Simulation summary

## monoclinic Ti₂VCN₂ (space group C2), C2 ordered phase
PET-MAD-S 1.6 (machine-learned potential) results
formation energy: -1.48 eV/atom